Computed values

Ag2 Hg1 Sn1 Te4 in I-42m, face: (1 0 2) by r2SCAN+rVV10 -> (102) surface energy (lowest-energy termination) 0.38 J/m2